Simulation summary

We ran r2SCAN meta-GGA on the 96 O atoms in a-InGaZnO₄ (cooling rate 3 K/ps) (defect-free, quenched sample 5) (remark: not checked against measurements; a learned potential made the glass) and found that its initial-state O 1s core-electron binding energy (CEBE) relative to the mean of all O atoms, averaged across the 6 with bonds to 2 In and 2 Zn is -0.24 eV, its initial-state O 1s core-electron binding energy (CEBE) relative to the mean of all O atoms, averaged across the 6 with bonds to 3 In and 1 Ga is 0.27 eV, its initial-state O 1s core-electron binding energy (CEBE) relative to the mean of all O atoms, averaged across the 3 with bonds to 3 In and 1 Zn is 0.02 eV, its initial-state O 1s core-electron binding energy (CEBE) relative to the mean of all O atoms, averaged across the 10 with bonds to 1 In and 2 Ga is 0.20 eV, its average O 1s binding energy of the 18 atoms bound to 1 In, 1 Ga and 1 Zn relative to that of all O atoms (initial-state approximation) is -0.06 eV and its average O 1s binding energy of the 8 atoms bound to 1 In, 1 Ga and 2 Zn relative to that of all O atoms (initial-state approximation) is 0.30 eV.